Computed values

Q: What does HSE give for a (110) slab of RuY2Ca (thickness ≈ 10 Å, indices referred to the ordered cell, Sr substituted for the outermost Ca)?
A: The near-Fermi-level density of states (DOS, window half-width ≈ 0.2 eV) is 0.795 states/eV per atom.

Task: estimate the rMS-RPBEl result for Ag2Mg5Ca(100) [Immm] (d_slab = 5.4 Å) (remark: doubtful).
Answer: near-Fermi-level density of states (DOS, window half-width ≈ 0.2 eV) 0.461 states/eV per atom

Q: What does LDA give for the (010) surface of IrSnTe4 [C2/m] (8.2 Å film)?
A: The near-Fermi-level density of states (DOS, window half-width ≈ 0.2 eV) is 0.580 states/eV per atom.

Task: estimate the GGA-PBEsol result for Ce2Si7(110) [Cmmm] (d_slab = 5.7 Å) (remark: doubtful: the average over energy may be far from the value at the Fermi level itself, and can even change the other way).
Answer: near-Fermi-level density of states (DOS, window half-width ≈ 0.2 eV) 1.241 states/eV per atom

Q: What does r2SCAN+SOC give for RhNb2(100) [I4/mcm] (d_slab = 9.3 Å)?
A: The near-Fermi-level density of states (DOS, window half-width ≈ 0.2 eV) is 1.089 states/eV per atom.

Task: estimate the r2SCAN+D3(BJ) result for a 2D form of RhSb3S8 [R-3m] (2 ML).
Answer: near-Fermi-level density of states (DOS, window half-width ≈ 0.2 eV) 0.474 states/eV per atom

Task: estimate the HSE result for Mg2BaGe2(100) [I4/mmm] (d_slab = 9.2 Å) (remark: doubtful).
Answer: near-Fermi-level density of states (DOS, window half-width ≈ 0.2 eV) 0.173 states/eV per atom

Q: What does LDA give for Al5AgNi4(101) [P4/mmm] (d_slab = 11.3 Å)?
A: The near-Fermi-level density of states (DOS, window half-width ≈ 0.2 eV) is 0.445 states/eV per atom.

Task: estimate the HSE result for Zn2Ag2Ca(100) [I4/mmm] (d_slab = 6.3 Å).
Answer: near-Fermi-level density of states (DOS, window half-width ≈ 0.2 eV) 0.329 states/eV per atom

Q: What does optB86b-vdW give for the (001) surface of bct Sn [I4/mmm] (6.7 Å film) (remark: doubtful)?
A: The near-Fermi-level density of states (DOS, window half-width ≈ 0.2 eV) is 0.467 states/eV per atom.

Q: What does r²SCAN give for MoTa3(100) [I4/mmm] (d_slab = 6.9 Å) (remark: doubtful)?
A: The near-Fermi-level density of states (DOS, window half-width ≈ 0.2 eV) is 1.165 states/eV per atom.

Task: estimate the r²SCAN result for Al4PtGe(101) [P4/mmm] (d_slab = 6.9 Å).
Answer: near-Fermi-level density of states (DOS, window half-width ≈ 0.2 eV) 0.204 states/eV per atom